[r2SCAN+rVV10] ordered HgTe0.25Se0.75 (Pmn21): mass per unit volume = 7.97 g cm⁻³
[r2SCAN+rVV10] C9H13N3OSSn (P21): mass per unit volume = 1.78 g cm⁻³
[r2SCAN] Fe2Al9 (P21/c): mass per unit volume = 3.57 g cm⁻³
[r2SCAN] Zr5Al3S (P63/mcm): mass per unit volume = 5.30 g cm⁻³
[r2SCAN] Remeika phase La3Ir4Sn13: mass per unit volume = 9.57 g cm⁻³
[r2SCAN+rVV10] Y3C2 (R-3m): mass per unit volume = 4.55 g cm⁻³
[r2SCAN] Ti2RuIr (Fm-3m): mass per unit volume = 11.1 g cm⁻³
[r2SCAN] Fe7Ir (P4/mmm): mass per unit volume = 9.91 g cm⁻³
[r2SCAN+rVV10] CuSbAsTe (R-3m): mass per unit volume = 6.22 g cm⁻³
[r2SCAN] Wadsley–Roth Nb9VO25: mass per unit volume = 4.49 g cm⁻³
[r2SCAN] SrAu3Zn (I4mm): mass per unit volume = 11.2 g cm⁻³
[r2SCAN] BaSr6Ca8 (R-3): mass per unit volume = 2.17 g cm⁻³
[r2SCAN+rVV10] Ba2CuAu3Sb4 (P-4m2): mass per unit volume = 9.14 g cm⁻³
[r2SCAN] Sc3Rh4Sb (R-3m) (remark: elastically unstable): mass per unit volume = 8.38 g cm⁻³
[r2SCAN+U] Bi2Fe2O7 (Fd-3m): mass per unit volume = 7.91 g cm⁻³
[r2SCAN] Ag2Zn(CO3)2 (C2/m): mass per unit volume = 5.44 g cm⁻³